DFT results

Crystal  System  Method  Electron affinity (EA) [eV]
tungsten sulfide WS₂  two-dimensional (2D) nanosheet  HSE06@PBE  3.56